[HSE06 hybrid DFT] SrBi2Se4 in Cmcm: calculated least direct gap = 1.19 eV, calculated band gap with spin-orbit coupling = 0.34 eV, calculated least direct gap with spin-orbit coupling = 0.34 eV
[r2SCAN meta-GGA] K4Be3O5 in C2/c: mean Bader basin volume (K) = 19.3 Å³, mean Bader basin volume (Be) = 1.6 Å³, mean Bader basin volume (O) = 18.7 Å³
[r2SCAN meta-GGA] In8Ga5Sn in I-4: states at Fermi level with spin-orbit coupling = 0.42 per eV per atom
[r2SCAN meta-GGA] V3W3Ge2 in R32: electrons per atom (filled shells, V 3d) = 4.0, band centre from the Fermi level (filled shells, V 3d) = -2.04 eV, electrons per atom (filled shells, W 5d) = 5.1, band centre from the Fermi level (filled shells, W 5d) = -2.82 eV, electrons per atom (filled shells, Ge 4s) = 1.3, band centre from the Fermi level (filled shells, Ge 4s) = -10.23 eV
[r2SCAN meta-GGA] Sr2YRh4Sb3 in P-4m2: mean Bader charge (Sr) = 1.39 e, mean Bader charge (Y) = 1.55 e, mean Bader charge (Rh) = -0.91 e, mean Bader charge (Sb) = -0.22 e
[r2SCAN+U shifted to the HSE06 gap] Li2VF5·H2O in P-1: refractive index at long wavelengths = 1.46, electronic permittivity = 2.12, refractive index at 589 nm = 1.46, birefringence at long wavelengths = 0.065, birefringence at 589 nm = 0.068, Abbe number = 72
[r2SCAN meta-GGA] TiNb2V in P4/mmm: wavelength (dip in reflectance) = 600 nm, reflectance (dip in reflectance) = 51 %
[r2SCAN meta-GGA] YPdCuSn in F-43m: states at the Fermi level per eV per atom of its element (Y 4d) = 0.57, states at the Fermi level per eV per atom of its element (Pd 4d) = 0.17, states at the Fermi level per eV per atom of its element (Cu 3d) = 0.088, states at the Fermi level per eV per atom of its element (Sn 5s) = 0.021, states at the Fermi level per eV per atom of its element (Sn 5p) = 0.27
[r2SCAN meta-GGA] Pt2RhSi in C2/m: volume = 14.3 Å³ per atom
[r2SCAN meta-GGA] Sr2ZnSbO6 in R-3: interband ε2 (3 eV) = 0.05, interband ε2 (5 eV) = 1.0
[HSE06 hybrid DFT] FeGeSbO6 in P-31c: calculated band gap = 3.52 eV
[r2SCAN meta-GGA] Sc2CoSi2 in C2/m: Curie Weiss temperature = 102 K
[r2SCAN+rVV10] La2SbSe in P4/mmm: energy of formation = -1.89 eV per atom
[r2SCAN meta-GGA] Ti2Ni2IrPtAl2 in P-4m2: net moment = 0.00 μB per atom
[r2SCAN meta-GGA] CaY2PuN4 in P2/m: net moment = 0.50 μB per atom
[r2SCAN meta-GGA] SrPbCdO2Cl2 in Cm: mean electron mass = 1.00 electron masses